monoclinic SbB3O6 (No. 5) by DFT-r2SCAN => density 3.76 g/cc, energy relative to competing phases -23 meV/atom, crystal binding energy relative to isolated atoms 6.06 eV per atom
monoclinic Hf3ZrN (10-1) surface (No. 10) by r2SCAN+rVV10 => electron work function 4.32 eV
orthorhombic Sr2GaN (No. 63) by DFT-HSE06 => density 4.34 g/cc, energy relative to competing phases 142 meV/atom
rhombohedral Th2Fe7 (0001) surface (No. 166) by DFT-r2SCAN (remark: on (0001), with the saddle 0.51 eV below the gas) => kinetic barrier to dissociative adsorption of H2O gas with the r2SCAN meta-GGA 0.00 eV
trigonal NaPd2Te3 (No. 164) by r2SCAN+rVV10 => K_0 33 GPa
orthorhombic YFe2SiC (112) surface (No. 63) by r2SCAN+rVV10 => electron work function 4.03 eV
trigonal Bi4As2S3 (No. 164) by HSE06+D3 => net spin moment 0.00 μB/atom
trigonal Bi4SiSe7 (No. 164) by r2SCAN+rVV10 => density 7.10 g/cc, energy relative to competing phases 112 meV/atom, crystal binding energy relative to isolated atoms 3.14 eV per atom
triclinic Sc15W16MoN48 (No. 1) by r2SCANh (remark: the magnetic order is undecided) => largest local moment 1.45 μB, volume magnetization μ_0M 0.04 T
trigonal KBaAu2Sb2 (No. 164) by DFT-r2SCAN => ΔH_f -0.78 eV per atom
VBO4 (I-4) by r2SCAN+U => G 25 GPa, E 53 GPa
rhombohedral CuGe64 (No. 166) by DFT-r2SCAN => net spin moment 0.00 μB/atom
CaNi4B4 (P42/n) by DFT-r2SCAN => G 80 GPa, E 211 GPa
monoclinic Ca2Pb3O8 (No. 12) by DFT-r2SCAN => density 6.95 g/cc, energy relative to competing phases 19 meV/atom, crystal binding energy relative to isolated atoms 4.43 eV per atom
SrCaU2O8 (R-3m), F on O's site by the study of a defect in HSE06 (with r2SCAN's lattice and size correction) => HSE06-calculated depth ΔE of the deepest defect level from the closer of E_c and E_v 1.02 eV, dopant donor level below the CBM (HSE06) 1.02 eV
monoclinic Sr2CdIrO6 (No. 14) by DFT-r2SCAN => ΔH_f -1.93 eV per atom
orthorhombic CuCrVS4 (No. 74) by DFT-r2SCAN => net spin moment 0.58 μB/atom
orthorhombic SrCdSiSe4 (No. 40) by DFT-HSE06 => cell volume per atom 27.9 Å^3/atom
tetragonal Pr4Cu3Bi8 (113) surface (No. 115) by DFT-r2SCAN => surface energy 0.72 J/m^2
Be2Sn2AsP3 (C2), (210) surface by DFT-r2SCAN => surface energy 0.99 J/m^2
Y8C3O (R-3m) by rev-vdW-DF2 => density 4.87 g/cc, energy relative to competing phases 15 meV/atom, total density of states (TDOS) at E_F 0.82 per eV per atom
hexagonal Ba3MgIr2O9 (No. 194) by DFT-r2SCAN (remark: the crystal is unstable) => O2 release energy 2.70 eV per molecule
trigonal Bi2Mg2Te5 (No. 164) by DFT-HSE06 => calculated band gap E_g 0.88 eV
orthorhombic Th3Rh7Be2 (No. 65) by DFT-r2SCAN => ΔH_f -0.85 eV per atom
rhombohedral KY18Cu5Si6S42 (No. 146) by r2SCANh => calculated SOC-corrected band gap 2.73 eV, density 3.93 g/cc, energy relative to competing phases 51 meV/atom
monoclinic Fe2VSe3 (No. 14) by DFT-HSE06 => largest local moment 3.39 μB, volume magnetization μ_0M 0.00 T, magnetic energy difference ΔE = E_other − E_FM (lowest-energy other order) -282 meV per magnetic atom
monoclinic Tl2B2Se7 (No. 15) by the study of doping limits (r2SCAN, against HSE06's band edges) => Fermi-level limit for hole doping, measured upward from the top of the valence band -0.01 eV
GaN, beryllium incorporated on the gallium sublattice by the study of a defect (r2SCAN, against HSE06's band edges) => defect formation energy (DFE) with E_F at the center of the band gap, under defect-favoring growth conditions 1.32 eV
tetragonal Nd5GaSe4 (No. 87) by r2SCAN+rVV10 (remark: 4f moments left out) => net spin moment 0.00 μB/atom
Fe8Pt (I4/mmm), interstitial O by DFT-r2SCAN => binding energy of a single interstitial O atom 1.37 eV, partial atomic volume of a single added O atom 9.8 Å3, change in total cell magnetisation on addition of one oxygen atom 1.13 μB
orthorhombic Sc2TeS2 (No. 71) by r2SCAN+rVV10 => cell volume per atom 24.9 Å^3/atom
AgGaTeSe (I212121), interstitial F by the study of a defect (r2SCAN+rVV10, against HSE06's band edges) => defect formation energy (DFE) with E_F at the center of the band gap, under defect-favoring growth conditions 1.06 eV, formation energy of the interstitial with the Fermi level at midgap, referenced to the pure element -2.50 eV